At the HSE06 level, Ba17GaCr12S36 in P1 (remark: the magnetic order is undecided) shows a maximum on-site magnetic moment of 2.94 Bohr magnetons, a saturation magnetisation μ_0M_s of 0.04 T and an energy by which FM order is favored over the best competing order of -20 meV per magnetic atom.
According to r²SCAN, Sr₃TlN in C2/m has a maximum on-site magnetic moment of 0.37 Bohr magnetons, a saturation magnetisation μ_0M_s of 0.00 T, a modulus of the electron spin polarization P(EF) of 0.00 % and an energy by which FM order is favored over the best competing order of -58 meV per magnetic atom.
According to r²SCAN, Co₃Pd₂ in I4/mmm has a maximum on-site magnetic moment of 2.13 Bohr magnetons, a saturation magnetisation μ_0M_s of 1.20 T, a modulus of the electron spin polarization P(EF) of 75 % and an energy by which FM order is favored over the best competing order of 11 meV per magnetic atom.
According to r²SCAN, VMnFe₄Si₂ in R3̄m has a maximum on-site magnetic moment of 3.00 Bohr magnetons, a saturation magnetisation μ_0M_s of 0.54 T, a modulus of the electron spin polarization P(EF) of 100 % and an energy by which FM order is favored over the best competing order of 7 meV per magnetic atom.
According to r²SCAN, Mn₂Ge in Pnma has a maximum on-site magnetic moment of 3.79 Bohr magnetons, a saturation magnetisation μ_0M_s of 0.00 T, a modulus of the electron spin polarization P(EF) of 0.00 % and an energy by which FM order is favored over the best competing order of -43 meV per magnetic atom.
At the r²SCAN level, Cs12Ir3VF28 in Immm (remark: the magnetic order is undecided) shows a maximum on-site magnetic moment of 0.77 Bohr magnetons and a saturation magnetisation μ_0M_s of 0.05 T.
At the r²SCAN level, LaMg₃Mn₂O₈ in Amm2 (remark: the magnetic order is undecided) shows a maximum on-site magnetic moment of 2.90 Bohr magnetons, a saturation magnetisation μ_0M_s of 0.52 T, a modulus of the electron spin polarization P(EF) of 100 % and an energy by which FM order is favored over the best competing order of 1 meV per magnetic atom.
According to r²SCAN+rVV10, Ag₃MnF₇ in Cm has a maximum on-site magnetic moment of 2.46 Bohr magnetons, a saturation magnetisation μ_0M_s of 0.00 T and an energy by which FM order is favored over the best competing order of -1 meV per magnetic atom.
According to r²SCAN, La4Sc4BO10 in C2/m has a maximum on-site magnetic moment of 0.37 Bohr magnetons, a saturation magnetisation μ_0M_s of 0.00 T and an energy by which FM order is favored over the best competing order of -34.9 meV per magnetic atom.
At the r²SCAN+rVV10 level, CaYO₂(O₂) in Cm shows a maximum on-site magnetic moment of 0.31 Bohr magnetons, a saturation magnetisation μ_0M_s of 0.00 T and an energy by which FM order is favored over the best competing order of -2 meV per magnetic atom.
According to r²SCAN+U, Gd7YV8F48 in Fm-3m (remark: the magnetic order is undecided) has a maximum on-site magnetic moment of 6.84 Bohr magnetons, a saturation magnetisation μ_0M_s of 0.34 T and an energy by which FM order is favored over the best competing order of -2 meV per magnetic atom.
According to r²SCAN, Lu₇Ru₂Te₂ in Imm2 (remark: the magnetic order is undecided) has a maximum on-site magnetic moment of 0.19 Bohr magnetons, a saturation magnetisation μ_0M_s of 0.00 T, a modulus of the electron spin polarization P(EF) of 0.00 % and an energy by which FM order is favored over the best competing order of 0.0 meV per magnetic atom.
According to r²SCAN, VNiGe in Pnma has a maximum on-site magnetic moment of 1.72 Bohr magnetons, a saturation magnetisation μ_0M_s of 0.00 T, a modulus of the electron spin polarization P(EF) of 0.00 % and an energy by which FM order is favored over the best competing order of -109 meV per magnetic atom.
According to r²SCAN+U, Mn₃O₂(BO₃) in Pbam has a maximum on-site magnetic moment of 4.21 Bohr magnetons, a saturation magnetisation μ_0M_s of 0.00 T and an energy by which FM order is favored over the best competing order of -38 meV per magnetic atom.
According to r²SCAN+rVV10, NiSO₄ (nickel sulphate) in Cmcm has a maximum on-site magnetic moment of 1.68 Bohr magnetons, a saturation magnetisation μ_0M_s of 0.00 T and an energy by which FM order is favored over the best competing order of -17 meV per magnetic atom. In experiments on NiSO4 (Cmcm), the ordered moment is 2.1 μB (CrVO4 type, for Ni, neutron diffraction).
At the r²SCAN level, Gd₄N₂Se₃ in C2/m shows a maximum on-site magnetic moment of 6.84 Bohr magnetons, a saturation magnetisation μ_0M_s of 0.00 T and an energy by which FM order is favored over the best competing order of -5 meV per magnetic atom.
According to r²SCAN, Y₂₄Al₇OsO₄₈ in Cm (remark: the magnetic order is undecided) has a maximum on-site magnetic moment of 0.29 Bohr magnetons and a saturation magnetisation μ_0M_s of 0.01 T.
According to r²SCAN, Ca4AuZr3V8O32 in Cm (remark: the magnetic order is undecided) has a maximum on-site magnetic moment of 0.50 Bohr magnetons, a saturation magnetisation μ_0M_s of 0.02 T and an energy by which FM order is favored over the best competing order of 0.0 meV per magnetic atom.
At the r²SCAN level, Hg₁₅Cd₁₆NiO₁₆Se₁₆ in P1 (remark: the magnetic order is undecided) shows a maximum on-site magnetic moment of 1.39 Bohr magnetons, a saturation magnetisation μ_0M_s of 0.02 T and an energy by which FM order is favored over the best competing order of 0.0 meV per magnetic atom.
At the r²SCAN level, Ba₂IrO₆ in Fm3̄m shows a maximum on-site magnetic moment of 0.30 Bohr magnetons, a saturation magnetisation μ_0M_s of 0.07 T, a modulus of the electron spin polarization P(EF) of 62 % and an energy by which FM order is favored over the best competing order of 7 meV per magnetic atom.
According to r²SCAN, Ir7WN16 in P1 (remark: the magnetic order is undecided) has a maximum on-site magnetic moment of 0.43 Bohr magnetons, a saturation magnetisation μ_0M_s of 0.05 T and an energy by which FM order is favored over the best competing order of -1 meV per magnetic atom.
According to r²SCAN+rVV10, NiIn₃₁Sn₁₆Se₁₆ in P2 (remark: the magnetic order is undecided) has a maximum on-site magnetic moment of 0.79 Bohr magnetons, a saturation magnetisation μ_0M_s of 0.00 T and an energy by which FM order is favored over the best competing order of -2 meV per magnetic atom.
At the r²SCAN level, CeZrSb in I4/mmm shows a maximum on-site magnetic moment of 1.22 Bohr magnetons, a saturation magnetisation μ_0M_s of 0.00 T, a modulus of the electron spin polarization P(EF) of 0.00 % and an energy by which FM order is favored over the best competing order of -9 meV per magnetic atom.
At the r²SCAN+rVV10 level, CaNi4Zn in P-6m2 shows a maximum on-site magnetic moment of 0.42 Bohr magnetons, a saturation magnetisation μ_0M_s of 0.16 T, a modulus of the electron spin polarization P(EF) of 62 % and an energy by which FM order is favored over the best competing order of 8 meV per magnetic atom.
At the PBEsol level, NdScSi in I4/mmm (remark: 4f moments left out; the magnetic order is undecided) shows a maximum on-site magnetic moment of 0.15 Bohr magnetons, a saturation magnetisation μ_0M_s of 0.10 T, a modulus of the electron spin polarization P(EF) of 10 % and an energy by which FM order is favored over the best competing order of 4 meV per magnetic atom.
At the r²SCAN+rVV10 level, Y₁₀Tl₃Sb₃ in P6̄2m (remark: the magnetic order is undecided) shows a maximum on-site magnetic moment of 0.12 Bohr magnetons, a saturation magnetisation μ_0M_s of 0.04 T, a modulus of the electron spin polarization P(EF) of 11 % and an energy by which FM order is favored over the best competing order of 0.0 meV per magnetic atom.
At the r²SCAN level, ErFe₂Co₃ in P6/mmm (remark: 4f moments left out) shows a maximum on-site magnetic moment of 2.80 Bohr magnetons, a saturation magnetisation μ_0M_s of 1.35 T, a modulus of the electron spin polarization P(EF) of 49 % and an energy by which FM order is favored over the best competing order of 140 meV per magnetic atom.
At the r²SCAN+U level, Ba₂CoTeO₆ in C2/m shows a maximum on-site magnetic moment of 2.64 Bohr magnetons, a saturation magnetisation μ_0M_s of 0.00 T and an energy by which FM order is favored over the best competing order of -10 meV per magnetic atom.
According to r²SCAN, Hf3Co2Au3 in P-62m has a maximum on-site magnetic moment of 0.74 Bohr magnetons, a saturation magnetisation μ_0M_s of 0.00 T, a modulus of the electron spin polarization P(EF) of 0.00 % and an energy by which FM order is favored over the best competing order of -13 meV per magnetic atom.
According to r²SCAN+U, ScMoO₄ in Pbcn has a maximum on-site magnetic moment of 0.55 Bohr magnetons, a saturation magnetisation μ_0M_s of 0.00 T and an energy by which FM order is favored over the best competing order of -1 meV per magnetic atom.
According to r²SCAN+U, LaMnSbO₆ in P312 has a maximum on-site magnetic moment of 2.63 Bohr magnetons, a saturation magnetisation μ_0M_s of 0.00 T and an energy by which FM order is favored over the best competing order of -2 meV per magnetic atom.
At the r²SCAN level, Mn₃FeAl₄ in P4/mmm shows a maximum on-site magnetic moment of 3.15 Bohr magnetons, a saturation magnetisation μ_0M_s of 0.06 T, a modulus of the electron spin polarization P(EF) of 18 % and an energy by which FM order is favored over the best competing order of -40 meV per magnetic atom.